Formula	Case	Method	Remark	Overall free-energy barrier ΔG‡ (25 °C, largest climb from the reactants or any earlier minimum) [kJ/mol]
oxidation of the Si-Si bond in the silicon cluster model Si(SiH3)(OH)2-SiH3 by H2O2 in aqueous solution	3 additional explicit waters, etchant concentration 1 mol L⁻¹, via a stepwise oxidation mechanism, not the lowest route located	ωB97M-V/SMD//B3LYP-D4	this method missed its lab check	96.7
the aqueous cleavage of the Si-N bond of Si(NH2)2(OH)-NHSiH3 (a cluster model of silicon nitride) by HF with H3O⁺	3 further explicit waters, etchant at 1 mol/L, its parts already together, an alternative to the lowest path found, associative path	PBE0-D3(BJ)/SMD//B3LYP-D4	this method missed its lab check; ωB97M-V's Si-N barriers are far below those from measured etch rates	43.2